formula & space group & system & theory & remark & result \\
\hline
ZnAgHf & - & thin film exposing the (11-20) face, ≈9 Å thick, Ag → Au substitution at the outermost Ag sites & BEEF-vdW & - & electron work function 4.77 eV \\
trigonal In6Ni3Pd & #156 & - & PBEsol & without LO-TO splitting & ω_max(Γ) 218 1/cm \\
tetragonal In12AgMg3 & #123 & neutral missing In atom (site 3 of 5), pure-element reservoirs, 32-atom supercell & r2SCAN & - & defect formation enthalpy ΔHf 0.39 eV \\
Y2CS & P63/mmc & As substituting for C, 1 in 8 & PBEsol & - & calculated energy of the lowest unoccupied state relative to the highest occupied state 0.000 eV \\
monoclinic WTa2S6 & #12 & - & r2SCAN+D3(BJ) & - & mean atomic volume 18.9 Å³/atom \\
tetragonal HfMgN2 & #141 & - & mTASK & - & calculated widest band gap in the vicinity of the Fermi level 1.743 eV; calculated energy of the lowest unoccupied state relative to the highest occupied state 1.743 eV \\
monoclinic Cd2SeTe & #8 & Al-on-Cd substitution (site 3 of 4), substituted fraction x = 1/16 & PET-OMat-S (machine-learned potential) & - & substitutional energy 0.18 eV \\
KMnO4 & Pnma & (001) surface, 3.7 Å film & HSE06 & - & calculated direct gap Eg,dir 3.783 eV \\